orthorhombic CsCuFe2Se3S in Imm2 | DFT (r2SCAN) | theoretical density: 4.96 g/cm3 | E_compound − E_competing phases: 77 meV atom⁻¹ | E_coh per atom: 3.70 eV atom⁻¹
Cu3Re2O10 in R-3m | r²SCAN+U | theoretical density: 5.09 g/cm3 | E_compound − E_competing phases: 99 meV atom⁻¹
NaSrCd2GeBi in P21/m | r²SCAN+rVV10 | theoretical density: 6.36 g/cm3 | E_coh per atom: 2.50 eV atom⁻¹ | DOS at the Fermi level: 0.011 per eV per atom
orthorhombic Y2MoN4 in Fddd | DFT (r2SCAN) | theoretical density: 5.28 g/cm3 | E_compound − E_competing phases: -16 meV atom⁻¹ | E_coh per atom: 6.09 eV atom⁻¹
BaGe2NbN5 in P63mc | DFT (r2SCAN) | theoretical density: 6.04 g/cm3 | E_compound − E_competing phases: 37 meV atom⁻¹ | E_coh per atom: 5.14 eV atom⁻¹
triclinic Fe2Al2Si3 in P1 | DFT (r2SCAN) | theoretical density: 4.12 g/cm3 | E_compound − E_competing phases: 60 meV atom⁻¹ | E_coh per atom: 4.56 eV atom⁻¹
tetragonal CrF3 in I4/mcm | r²SCAN+U | theoretical density: 3.45 g/cm3 | E_compound − E_competing phases: 22 meV atom⁻¹; vs expt.: CrF3 (rhombohedral, R-3c): density 3.8 g/cm³
MnNi2Bi in P21/m | r²SCAN+rVV10 | theoretical density: 9.73 g/cm3 | E_compound − E_competing phases: 70 meV atom⁻¹ | E_coh per atom: 4.06 eV atom⁻¹ | DOS at the Fermi level: 0.47 per eV per atom
DyNiSb2 in P4/nmm | DFT (r2SCAN) | theoretical density: 8.73 g/cm3 | E_compound − E_competing phases: 66 meV atom⁻¹ | DOS at the Fermi level: 0.55 per eV per atom
CsRuO2 in I-42d | hybrid DFT (HSE06) | theoretical density: 5.97 g/cm3 | E_compound − E_competing phases: 355 meV atom⁻¹
Co5Ni in P-62m | DFT (r2SCAN) | theoretical density: 9.23 g/cm3 | E_compound − E_competing phases: 23 meV atom⁻¹ | E_coh per atom: 4.71 eV atom⁻¹ | DOS at the Fermi level: 0.84 per eV per atom
cubic YNi2Au3 in F-43m | DFT (r2SCAN) | theoretical density: 13.35 g/cm3 | E_compound − E_competing phases: 44 meV atom⁻¹ | E_coh per atom: 4.41 eV atom⁻¹ | DOS at the Fermi level: 0.35 per eV per atom
triclinic Lu2HgSiO6 in P-1 | r²SCAN+rVV10 | theoretical density: 8.77 g/cm3 | E_compound − E_competing phases: 31 meV atom⁻¹ | E_coh per atom: 6.18 eV atom⁻¹
orthorhombic FeCoCu2Be3 in Cmcm | DFT (r2SCAN) | theoretical density: 6.74 g/cm3 | E_coh per atom: 4.18 eV atom⁻¹ | DOS at the Fermi level: 0.329 per eV per atom
orthorhombic RbPO3 in Cmcm | DFT (r2SCAN) | theoretical density: 3.45 g/cm3 | E_compound − E_competing phases: 183 meV atom⁻¹ | E_coh per atom: 4.79 eV atom⁻¹
orthorhombic NiPtGeO5 in Pnnm | r²SCAN+U | theoretical density: 6.49 g/cm3 | E_compound − E_competing phases: 120 meV atom⁻¹